DFT results

crystal & case & functional & remark & lowest segregation energy E_seg,min with respect to the most stable solute site in bulk Mo (negative if bound) [eV] \\
\hline
S at the Σ5 (210)[001] symmetric tilt grain boundary in bcc Mo & 1.13 solute atoms per nm² & RPBE & the same calculation in r2SCAN missed its lab check & -2.40 \\